DFT results

formula; space group; method; result
cubic Ti6IrSn; Pm-3; r²SCAN; "tin 5p occupation number per atom 3.3; DOS-weighted average of E − EF over occupied Sn 5p states -3.16 eV"
orthorhombic LiAgMgBr4; Imma; r2SCAN+rVV10; "silver 4d occupation number per atom 9.9; centre of gravity of the occupied Ag 4d states with respect to the top of the valence band -1.81 eV; bromine 4p occupation number per atom 5.7; centre of gravity of the occupied Br 4p states with respect to the top of the valence band -2.17 eV"
trigonal ordered Hg0.5Cd0.5Te; P3m1; r2SCAN+rVV10; "tellurium 5p occupation number per atom 5.0; centre of gravity of the occupied Te 5p states with respect to the top of the valence band -2.25 eV"
Yb3Rh3Ga8; Immm; r²SCAN; "ytterbium 5d occupation number per atom 1.9; DOS-weighted average of E − EF over occupied Yb 5d states -3.59 eV; ytterbium 4f occupation number per atom 13.7; DOS-weighted average of E − EF over occupied Yb 4f states -0.33 eV; rhodium 4d occupation number per atom 8.3; DOS-weighted average of E − EF over occupied Rh 4d states -2.52 eV"
tetragonal Ba2Mg3AlSn4; P-4m2; r²SCAN; "barium 5p occupation number per atom 6.0; DOS-weighted average of E − EF over occupied Ba 5p states -14.29 eV; aluminum 3p occupation number per atom 2.2; DOS-weighted average of E − EF over occupied Al 3p states -3.76 eV; tin 5s occupation number per atom 1.6; DOS-weighted average of E − EF over occupied Sn 5s states -7.46 eV"
monoclinic Rb2NaTlF6; C2/m; r²SCAN; "rubidium 4p occupation number per atom 6.0; centre of gravity of the occupied Rb 4p states with respect to the top of the valence band -7.03 eV; thallium 6s occupation number per atom 0.6; centre of gravity of the occupied Tl 6s states with respect to the top of the valence band -4.25 eV; thallium 6p occupation number per atom 0.6; centre of gravity of the occupied Tl 6p states with respect to the top of the valence band -2.16 eV"
monoclinic Pb2Ti3O8; C2/m; r2SCAN+rVV10; "oxygen 2p occupation number per atom 4.9; centre of gravity of the occupied O 2p states with respect to the top of the valence band -3.28 eV"
NaGeO(AsO4); C2/c; r²SCAN; "germanium 4s occupation number per atom 0.6; centre of gravity of the occupied Ge 4s states with respect to the top of the valence band -8.12 eV; germanium 4p occupation number per atom 1.0; centre of gravity of the occupied Ge 4p states with respect to the top of the valence band -5.18 eV; arsenic 4s occupation number per atom 0.5; centre of gravity of the occupied As 4s states with respect to the top of the valence band -9.11 eV"